{"compound": "SrMgAl3", "space_group": "I-4m2", "method": "r²SCAN", "formation energy [eV per atom]": -0.23}
{"compound": "Mo6W5Ru", "space_group": "Immm", "method": "PBEsol", "formation energy [eV per atom]": 0.05}
{"compound": "C16H8F2N2S2", "space_group": "P2_1/c", "method": "rVV10", "formation energy [eV per atom]": -0.17}
{"compound": "C4H9NO4S", "space_group": "Pc", "method": "SevenNet-l3i5+D3(BJ) (machine-learned potential)", "formation energy [eV per atom]": -0.63}
{"compound": "Sr2LuInTe4", "space_group": "P2/m", "method": "PBEsol", "formation energy [eV per atom]": -1.23}
{"compound": "Mg5ZnS4Te2", "space_group": "P3m1", "method": "MS0", "formation energy [eV per atom]": -1.19}
{"compound": "TiVS4", "space_group": "P-3m1", "method": "r²SCAN+D3(BJ)-ATM", "formation energy [eV per atom]": -1.33}
{"compound": "ScTiNi2", "space_group": "P4/mmm", "method": "r²SCAN", "formation energy [eV per atom]": -0.43}